When MgZnY4Sc2N2 [I4/mmm] is calculated with GGA-PBEsol, the volume is 20.2 Å3/atom.

When LaYSc2Au4Ga4 [C2/m] is calculated with GGA-PBEsol, the electronic DOS in a window of about ±0.4 eV centered on the Fermi energy is 0.546 states/eV per atom, the polycrystalline shear modulus in the Voigt-Reuss-Hill approximation is 50.97 GPa, the Hill Young's modulus EH is 131.1 GPa, the highest Γ-point phonon frequency of the simulation cell is 242.7 cm⁻¹, the alloy formation enthalpy from the P-3m1 parent compounds YScAu2Ga2 and LaScAu2Ga2 is 9.509 meV/atom and the Poisson's ratio (Hill) is 0.286.

We ran TASK on Hf2N2Se [P6_3/mmc] and found that its calculated bandgap is 1.41 eV.

We ran GGA-PBEsol on zinc-blende InSb [F-43m] and found that its κl,avg (300 K) is 14.00 W m⁻¹ K⁻¹ and its κl,avg (300 K, no isotope scattering) is 14.09 W m⁻¹ K⁻¹. Measurements on it find a thermal conductivity of 16 W/(m K) (sphalerite, 300 K).

We ran DFT-LDA on Cs4Zn2SnSi [Amm2] and found that its calculated bandgap is 0.39 eV.

When Ba2LaFeO6 [Fm-3m] is calculated with PBEsol+U (remark: not the ground state), the volume is 14.5 Å3/atom.

When Sn2ZrS3Te3 [P3m1] is calculated with v2-sregTM, the calculated bandgap is 0.00 eV.

When IrRu7 [Fm-3m] (in the IrPt7 lattice) is calculated with HSE03, the electronic DOS in a window of about ±0.2 eV centered on the Fermi energy is 0.992 states/eV per atom.

When In2Ga2AsSb2P [Pm] is calculated with PET-OMat-S (machine-learned potential), the K0 is 48 GPa.

We ran LAK on Ti2GeSi2 [Immm] (in the Ti2PtSi2 lattice) and found that its electronic DOS in a window of about ±0.2 eV centered on the Fermi energy is 0.653 states/eV per atom.

We ran GGA-PBEsol on KCuCl2 [I-42d] and found that its lowest zone-center optical phonon frequency (negative if imaginary) is 50.36 cm⁻¹, its direction-averaged optical dielectric constant is 3.475 and its orientationally averaged refractive index in the long-wavelength limit is 1.864.

When LaCuAl2Ga [I4mm] is calculated with r²SCAN+SOC, the formation energy is -0.60 eV atom⁻¹.

When VCoAs [P4/nmm] is calculated with GGA-PBEsol, the volume is 12.8 Å3/atom.

When CaMg5P4 [P-3m1] is calculated with GGA-PBEsol, the orientationally averaged refractive index in the long-wavelength limit is 2.952.

When Ti3SO5 [P31m] is calculated with rVV10 (remark: doubtful: two programs disagree under rVV10), the lowest zone-center optical phonon frequency (negative if imaginary) is -67.30 cm⁻¹.

When TiSnSe4 [P2221] is calculated with GGA-PBEsol (remark: doubtful), the direction-averaged optical dielectric constant is 9.915, the κl,avg (300 K) is 0.459 W m⁻¹ K⁻¹, the κl,avg (300 K, no isotope scattering) is 0.463 W m⁻¹ K⁻¹ and the orientationally averaged refractive index in the long-wavelength limit is 3.149.